According to HISS, N replacing O, plus added F, near the interface of an amorphous SiO2 layer on amorphous InGaZnO4 (3.0 Å into the amorphous InGaZnO4 from interface 1) (remark: one site in one model; a metastable level in HSE06; includes a wider rearrangement of the stack; an unsure charge correction; its depth differs with its charge; the same calculation in HSE06 missed its lab check) has a transition level above valence band of amorphous InGaZnO4 (+6/+5) of 2.39 eV and a transition level above valence band of amorphous InGaZnO4 (+3/+2) of 2.31 eV.